Computed values

[LDA] trigonal PbSiC2 (No. 164) (remark: doubtful: it includes the strain energy of another functional's geometry): formation energy = 1.10 eV/atom
[PET-OMat-S (machine-learned potential)] Sn2Ge2SeTe3 (Cm): formation energy = -0.22 eV/atom
[PBEsol] Sr2ZrRuO6 (I4/m): formation energy = -2.65 eV/atom
[PET-OMat-S (machine-learned potential)] monoclinic Cr4ZrVC4 (No. 12): formation energy = -0.21 eV/atom